compound  symmetry  case  functional  remark  result
Ta (tantalum metal)  Im3̄m, #229  vacancy-mediated migration of Sb, substitutional on the Ta site, paired with V_Ta  r2SCAN  -  Bader charge on Sb in the most stable configuration -0.99 e; local magnetic moment on Sb in the most stable configuration 0 μ_B; defect-induced volume change upon relaxation, lowest-energy state -4.9 Å3; shortest Sb-Ta distance in the lowest-energy state 2.92 Å
interstitial Sb in organosilicate glass (SiCOH), CH3/Si = 1/3  -  defect charge 0, ensemble average over cells  r2SCAN  the glass is a bond-switching model  Sb Bader charge, initial configuration of migration 0.37 e; total magnetisation at the starting point of the migration path 1 μ_B; closest-atom distance from Sb at the starting site for migration 2.17 Å; elastic strain energy of the glass network at the start of migration 4.27 eV
Ti2AlC  P63/mmc  Sb on Ti's site  r2SCAN  -  partial charge on antimony from Bader analysis -0.10 e; Sb site moment, m(Sb) 0 μ_B; V_rel 3.8 Å3; nearest Sb–C separation 2.40 Å; nearest Sb–Al separation 2.89 Å; nearest Sb–Ti separation 3.08 Å